formula, space group, system, method, theoretical energy gap [eV]
monoclinic lead diselenite, P21/c, -1.5% uniaxial strain along [010], HSE06@PBE, 4.46